Computed values

According to DFT (PBEsol), a (11-20) slab of AlAsSZn in R3m (9.8 Å thick layer) has a specific surface energy of 0.62 J/m².
At the DFT (PBEsol) level, LaAu3As2 in P-1 shows a formation energy per atom of -0.49 eV/atom.
According to DFT (PBEsol), Ta2AuAl in P4mm has a lowest zone-centre optic mode frequency (negative when imaginary) of 64.58 cm⁻¹.
At the HSE06 hybrid DFT level, a Pt atom occupying an Ag lattice site (Pt_{Ag}) in AgGaLa6 in C2/m (substitution level 1/4) shows a near-Fermi-level density of states (DOS, window half-width ≈ 0.4 eV) of 0.990 states/eV per atom.
According to HSE06 hybrid DFT, a Ge atom occupying a C lattice site (Ge_{C}) (site 1 of 5) in SiC (carborundum) in P3m1 (substitution level 1/35) has a theoretical largest energy gap near the Fermi level of 2.240 eV and a theoretical highest occupied to lowest unoccupied eigenvalue gap of 2.240 eV. Experimentally, undoped SiC (4H, P63mc) has a band gap of 3.3 eV (indirect).
According to optPBE-vdW, a (101) thin film of Al4Rh5Zr (~9 Å thick, indexed on the ordered crystal's axes, outermost Al replaced by In) has a near-Fermi-level density of states (DOS, window half-width ≈ 0.2 eV) of 0.492 states/eV per atom.
At the MS-PBEl level, Au2Y2Zn3 in C2/m shows a near-Fermi-level density of states (DOS, window half-width ≈ 0.4 eV) of 0.539 states/eV per atom.
At the r2SCAN meta-GGA level, Hf6MnZn5 in Immm shows a V/N of 17.3 Å³/atom.
At the DFT (PBEsol) level, PbHfO3 (lead hafnium oxide) in R-3 shows an a-axis lattice constant of 5.511 Å, a c of 18.78 Å, a ρ of 8.746 g/cm^3, a mean nearest-neighbor separation of 2.118 Å and a closest atom–atom distance of 2.076 Å.
At the DFT (PBEsol) level, a (11-20) slab of AmF2O2Rb in R-3m (6.3 Å thick layer) (remark: doubtful: the gap is so narrow that the bands may be crossed or inverted) shows a theoretical band gap of 0.07 eV.
According to r2SCAN meta-GGA, a (110) slab of AsFe2Ni in I-4 (12.9 Å thick layer) has a magnetic moment of 1.33 μ_B/atom.
At the r2SCAN+rVV10 level, a neutral Hg vacancy (V_{Hg}) in HgSb2 in P-3m1 (27-atom supercell) (remark: doubtful) shows a near-Fermi-level density of states (DOS, window half-width ≈ 0.4 eV) of 0.291 states/eV per atom.
According to DFT (PBEsol), a La atom occupying a Ca lattice site (La_{Ca}) in As2CaTa in R-3m (substitution level 1/7) has a near-Fermi-level density of states (DOS, window half-width ≈ 0.4 eV) of 0.441 states/eV per atom.
According to rVV10, a neutral Hf vacancy (V_{Hf}) in HfSTe in P21/m (supercell size: 24 atoms, reference: pure elements) has a ΔEf of 4.39 eV.
At the HISS level, Rh5Ni4 in I4/mmm shows a near-Fermi-level density of states (DOS, window half-width ≈ 0.2 eV) of 0.309 states/eV per atom, a degree of spin polarisation around EF of -42.54 % and a highest spin moment of any atom of 1.444 μ_B.
According to OFR2, neutral antisite Ti on the Fe sublattice (Ti_{Fe}) (site 2 of 3) in Fe3PdTi4 in P4/mmm (32-atom supercell) has a near-Fermi-level density of states (DOS, window half-width ≈ 0.4 eV) of 0.805 states/eV per atom, a degree of spin polarisation around EF of 16.27 %, a total spin moment per cell of 6.32 μ_B and a highest spin moment of any atom of 1.294 μ_B.